First-principles data

* FeIn4 (Im-3m, #229): DFT-r2SCAN (remark: doubtful) DOS within ~0.2 eV of E_F 0.427 states/eV per atom, arithmetic mean of the Voigt and Reuss shear moduli 40.08 GPa, Young's modulus (Voigt–Reuss–Hill average) 97.79 GPa, ν (Hill average) 0.220, longitudinal sound velocity v_l (polycrystalline) 3.925 km s⁻¹, v_t (polycrystal) 2.351 km s⁻¹
* CoAu2In2 (P3m1, #156): DFT-HSE06 net magnetization 0.40 μB per atom
* MnV5Cr2 (I4/mmm, #139), lattice fixed to that of TiV5Cr2: SevenNet-l3i5 (machine-learned potential) bulk modulus B_0 149 GPa
* AuAsSe4 (C2/c, #15): DFT-HSE06 ρ 5.671 g cm⁻³, mean distance to the closest neighbouring atom 2.374 Å, cell parameter a 9.254 Å, b lattice parameter 8.041 Å, length of lattice vector c 9.407 Å, conventional unit cell angle β 100.4 °
* LiNbS2 (P-6m2, #187): DFT-PBEsol heat of formation -1.39 eV atom⁻¹
* V2Fe3Ni3 (Pmmm, #47): DFT-r2SCAN (remark: doubtful) net magnetization 0.45 μB per atom
* La4Zn4InSn3 (Pm, #6): DFT-r2SCAN average first-shell bond length around the Sn site 3.201 Å
* Nb2Sn3S6Se4 (P3m1): r2SCAN+rVV10 volume 22.8 Å3/atom
* Hf4Mn2Fe3Co3 (C2/m, #12): DFT-PBEsol heat of formation -0.35 eV atom⁻¹
* Ti2C (P-3m1, #164): DFT-r2SCAN bulk modulus B_0 144 GPa
* MnRh2Al4 (P4/mmm, #123): DFT-r2SCAN theoretical bandgap 0.00 eV
* Sc4RhCu2In (R-3m, #166): DFT-PBEsol volume 17.7 Å3/atom
* NbW2MoS8 (P3m1, #156), ε = +2.4% along [1-100], all other strain components zero: N12 theoretical bandgap 0.00 eV
* Ru6Al4SiGe (C2/m), +1% uniaxial strain along [100]: DFT-r2SCAN cell parameter a 8.493 Å, b lattice parameter 5.924 Å, length of lattice vector c 6.626 Å, ρ 8.574 g cm⁻³, mean distance to the closest neighbouring atom 2.542 Å, smallest first-neighbour distance of silicon 2.499 Å
* CaPt2ZnSi (P4/nmm): PET-OMat-S (machine-learned potential) volume 18.3 Å3/atom
* rock-salt InP (Fm-3m, #225), (001) plane strained biaxially by -0.5%: DFT-r2SCAN DOS within ~0.2 eV of E_F 0.502 states/eV per atom, mean Fermi speed 7.000 10⁵ m/s, strain energy 0.603 meV/atom, mean in-plane stress (negative in compression) -0.927 GPa
* La2MnIr4As3 (P-4m2, #115): SevenNet-l3i5 (machine-learned potential) (remark: not the ground state) elastic tensor component C44 38.20 GPa, ν (Hill average) 0.375, longitudinal sound velocity v_l (polycrystalline) 3.893 km s⁻¹, v_t (polycrystal) 1.743 km s⁻¹, Debye temperature (elastic) 219.7 K
* Cd2SnSTeSe (Cmcm): DFT (LDA) DOS within ~0.4 eV of E_F 0.232 states/eV per atom
* PbCrF6 (R-3, #148): PET-OMat-S (machine-learned potential) bulk modulus B_0 9 GPa
* Hf2InTe4 (P2/m, #10): SG4 (remark: doubtful: it includes the strain energy of another functional's geometry) heat of formation -0.63 eV atom⁻¹
* SrRh2O6 (P-31m): HISS theoretical bandgap 0.00 eV
* FeBi2O6 (Pnnm, #58), under 10 GPa pressure: PBEsol+DMFT largest local d moment surviving at long times in the paramagnet 2.268 μ_B, largest instantaneous d-shell magnetic moment 2.651 μ_B
* C2N2 (Pbca, #61): GW (G0W0 from r2SCAN) theoretical bandgap 9.02 eV
* Ga4AlAs5 (I-4, #82), (001) plane strained biaxially by +1.5%: GFN1-xTB (tight binding) strain energy 2.441 meV/atom, mean in-plane stress (negative in compression) 1.109 GPa
* YIrAgAl5 (C2/m), +2% uniaxial strain along [010]: DFT-PBEsol volume 18.1 Å3/atom
* Au3Ag4In2 (C2/m, #12): SevenNet-l3i5 (machine-learned potential) heat of formation -0.12 eV atom⁻¹
* AgGaP2Se6 (P-31c, #163), (0001) plane strained biaxially by +0.5%: r2SCANh theoretical direct gap E_g,dir 1.563 eV; vs experimental value: unstrained AgGaP2Se6 (α, orthorhombic, Pbca): band gap = 2.6 eV
* Pd2BiTe (P-6m2, #187): DFT-HSE06 volume 21.9 Å3/atom
* h-BN, (0001) plane strained biaxially by -4.5%: rev-vdW-DF2 strain energy 138.2 meV/atom, mean in-plane stress (negative in compression) -61.29 GPa
* Rb3VTe4 (I-43m): DFT (LDA) volume 37.2 Å3/atom
* La4IrO7 (C2/m, #12), ε = -4.5% along [010], all other strain components zero: DFT-r2SCAN DOS within ~0.4 eV of E_F 0.118 states/eV per atom, strain energy 34.04 meV/atom, σ_uniaxial (tensile > 0) -16.15 GPa
* V3Se4 (P-1), +0.75% uniaxial strain along [100]: MACE-MPA-0 (machine-learned potential) strain energy 0.366 meV/atom, σ_uniaxial (tensile > 0) 0.795 GPa